{"compound": "monoclinic HfO2, space group P21/c, doped with erbium (6.25% of cation sites) and containing 1.56% compensating oxygen vacancies", "system": "clamped to the polar phase's (001) plane at +2% biaxial strain, in its own lowest orientation, one quasi-random Hf30Er2O63 cell", "method": "r²SCAN", "remark": "not checked against measurements", "smallest pseudocubic lattice constant [Å]": 5.145, "intermediate pseudo-cubic cell parameter [Å]": 5.156, "longest pseudocubic lattice parameter [Å]": 5.365}
{"compound": "Sr-doped orthorhombic Pbcn HfO2 with 3.12% of cation sites doped and charge-compensating O vacancies on 1.56% of O sites", "system": "clamped to the polar phase's (001) plane at -1% biaxial strain, in its own lowest orientation, one quasi-random Hf31SrO63 cell", "method": "r2SCAN+rVV10", "remark": "not checked against measurements", "smallest pseudocubic lattice constant [Å]": 4.972, "intermediate pseudo-cubic cell parameter [Å]": 5.191, "longest pseudocubic lattice parameter [Å]": 5.618}
{"compound": "charge-compensated Sr-doped tetragonal Hf0.5Zr0.5O2 (P42/nmc) with Sr on 3.12% of cation sites and vacancies on 1.56% of O sites", "system": "clamped to the polar phase's (001) plane at -3% biaxial strain, in its own lowest orientation, one quasi-random Zr16Hf15SrO63 cell", "method": "r²SCAN", "remark": "not checked against measurements; the tetragonal cell is distorted, and is tetragonal only on average; the atoms moved further after the cell was relaxed, which leaves some stress", "smallest pseudocubic lattice constant [Å]": 4.905, "intermediate pseudo-cubic cell parameter [Å]": 5.119, "longest pseudocubic lattice parameter [Å]": 5.269}
{"compound": "ZrO2 + 6.25 at.% Dy (cation basis), orthorhombic Pbca, antipolar, with 1.56% of O sites empty to balance the dopant charge", "system": "stress-free, one quasi-random Zr30Dy2O63 cell", "method": "DFT-LDA", "remark": "not checked against measurements", "smallest pseudocubic lattice constant [Å]": 5.004, "intermediate pseudo-cubic cell parameter [Å]": 5.060, "longest pseudocubic lattice parameter [Å]": 5.222}
{"compound": "monoclinic (P21/c) ZrO2 with Al on 6.25% of the cation sites and compensating vacancies on 1.56% of the O sites", "system": "clamped to the polar phase's (001) plane at +3% biaxial strain, in its own lowest orientation, one quasi-random Zr30Al2O63 cell", "method": "GGA-PBEsol", "remark": "not checked against measurements", "smallest pseudocubic lattice constant [Å]": 5.096, "intermediate pseudo-cubic cell parameter [Å]": 5.184, "longest pseudocubic lattice parameter [Å]": 5.398}
{"compound": "ZrO2, tetragonal, S.G. P42/nmc, 37.5% of cation sites occupied by Ti", "system": "stress-free, one quasi-random Zr20Ti12O64 cell", "method": "DFT-LDA", "remark": "not checked against measurements; the tetragonal cell is distorted, and is tetragonal only on average", "smallest pseudocubic lattice constant [Å]": 4.919, "intermediate pseudo-cubic cell parameter [Å]": 4.958, "longest pseudocubic lattice parameter [Å]": 5.171}
{"compound": "monoclinic (P21/c) Hf0.5Zr0.5O2 with Y on 6.25% of the cation sites, Ge on 3.12% of the cation sites and compensating vacancies on 1.56% of the O sites", "system": "stress-free, one quasi-random Zr15Hf14Y2GeO63 cell", "method": "GGA-PBEsol", "remark": "not checked against measurements", "smallest pseudocubic lattice constant [Å]": 5.143, "intermediate pseudo-cubic cell parameter [Å]": 5.199, "longest pseudocubic lattice parameter [Å]": 5.300}
{"compound": "monoclinic ZrO2, space group P21/c, doped with lead (9.38% of cation sites) and containing 4.69% compensating oxygen vacancies", "system": "stress-free, one quasi-random Zr29Pb3O61 cell", "method": "GGA-PBEsol", "remark": "not checked against measurements", "smallest pseudocubic lattice constant [Å]": 5.091, "intermediate pseudo-cubic cell parameter [Å]": 5.262, "longest pseudocubic lattice parameter [Å]": 5.305}
{"compound": "polar orthorhombic (Pca21) Hf0.5Zr0.5O2 with Gd on 6.25% of the cation sites and compensating vacancies on 1.56% of the O sites", "system": "clamped to the polar phase's (001) plane at +3% biaxial strain, in its own lowest orientation, one quasi-random Hf15Zr15Gd2O63 cell", "method": "GGA-PBEsol", "remark": "not checked against measurements", "smallest pseudocubic lattice constant [Å]": 4.962, "intermediate pseudo-cubic cell parameter [Å]": 5.204, "longest pseudocubic lattice parameter [Å]": 5.417}
{"compound": "HfO2 + 3.12 at.% Ba (cation basis), orthorhombic Pbca, antipolar, with 1.56% of O sites empty to balance the dopant charge", "system": "clamped to the polar phase's (111) plane at 0% biaxial strain, in its own lowest orientation, one quasi-random Hf31BaO63 cell", "method": "DFT-LDA", "remark": "not checked against measurements", "smallest pseudocubic lattice constant [Å]": 4.966, "intermediate pseudo-cubic cell parameter [Å]": 5.033, "longest pseudocubic lattice parameter [Å]": 5.201}
{"compound": "antipolar orthorhombic (Pbca) Hf0.5Zr0.5O2 doped with 6.25 cat.% Si", "system": "clamped to the polar phase's (001) plane at 0% biaxial strain, in its own lowest orientation, one quasi-random Hf15Zr15Si2O64 cell", "method": "DFT-LDA", "remark": "not checked against measurements", "smallest pseudocubic lattice constant [Å]": 4.972, "intermediate pseudo-cubic cell parameter [Å]": 4.979, "longest pseudocubic lattice parameter [Å]": 5.227}
{"compound": "m-phase Hf0.75Zr0.25O2 with P21/c symmetry", "system": "stress-free, one quasi-random Hf24Zr8O64 cell", "method": "r2SCAN+rVV10", "smallest pseudocubic lattice constant [Å]": 5.099, "intermediate pseudo-cubic cell parameter [Å]": 5.196, "longest pseudocubic lattice parameter [Å]": 5.268}
{"compound": "m-phase ZrO2 with P21/c symmetry", "system": "clamped to the polar phase's (111) plane at 0% biaxial strain, in its own lowest orientation", "method": "GGA-PBEsol", "remark": "not checked against measurements; the monoclinic phase is strongly distorted", "smallest pseudocubic lattice constant [Å]": 5.086, "intermediate pseudo-cubic cell parameter [Å]": 5.184, "longest pseudocubic lattice parameter [Å]": 5.399}
{"compound": "P42/nmc HfO2 containing 12.5 cation% La, 6.25 cation% Ti and compensating vacancies on 3.12% of O sites", "system": "stress-free, one quasi-random Hf26La4Ti2O62 cell", "method": "r2SCAN+rVV10", "remark": "not checked against measurements; the tetragonal cell is distorted, and is tetragonal only on average", "smallest pseudocubic lattice constant [Å]": 5.120, "intermediate pseudo-cubic cell parameter [Å]": 5.147, "longest pseudocubic lattice parameter [Å]": 5.176}
{"compound": "Ge-doped monoclinic ZrO2 (P21/c, 12.5% of cation sites) with the dopants successively filling adjacent cation planes perpendicular to the a axis of the polar phase", "system": "stress-free, Zr28Ge4O64 cell", "method": "r²SCAN", "remark": "not checked against measurements", "smallest pseudocubic lattice constant [Å]": 5.118, "intermediate pseudo-cubic cell parameter [Å]": 5.138, "longest pseudocubic lattice parameter [Å]": 5.341}
{"compound": "tetragonal (P42/nmc) ZrO2 with Al on 9.38% of the cation sites and V on 9.38% of the cation sites", "system": "stress-free, one quasi-random Zr26Al3V3O64 cell", "method": "DFT-LDA", "remark": "not checked against measurements; the tetragonal cell is distorted, and is tetragonal only on average", "smallest pseudocubic lattice constant [Å]": 4.978, "intermediate pseudo-cubic cell parameter [Å]": 4.979, "longest pseudocubic lattice parameter [Å]": 5.172}